Simulation summary

Crystal  System  Functional  Remark  Lowest unoccupied level of the slab (after the step, with any gaseous product gone, relative to vacuum) [eV]
Ge(110) with a single hydrogen atom chemisorbed on each first-layer germanium atom  etch step (*Ge)(*GeH)2Ge• + CH2F2(g) → (*Ge)(*GeH)2GeF + CH2F(g) (the dangling bond taking F from CH2F2), 1.36 nm² slab model  r2SCAN+rVV10  its k-points omit Γ, so the gap may be too wide  -3.05
Si(100)-(2×1):H (one H per dimer atom)  reaction Si-H* + MgCp2 → Si-C5H5* + MgH(C5H5) (ligand's swap with surface hydrogen), lateral cell size 1.18 nm²  HSE06-D3(BJ)//r2SCAN+rVV10  its k-points omit Γ, so the gap may be too wide  -3.30
OH-terminated α-cristobalite SiO$_{2}$(101) with 4.9 OH nm⁻² as single silanols  reaction La-O-H* + AlMe3 → La-O-AlMe2* + CH4 (next cycle's ligand exchange; following O-H* + LaCp3 → O-La(C5H5)2* + CpH and then O-La(C5H5)2* + H2O → O-La(C5H5)(OH)* + CpH and then O-La(C5H5)(OH)* + H2O → O-La(OH)2* + CpH; the grafted La is bonded to two O and two OH of the surface), lateral cell size 1.63 nm²  HSE06-D3(BJ)//r2SCAN+rVV10  the starting surface has a lower form  -1.16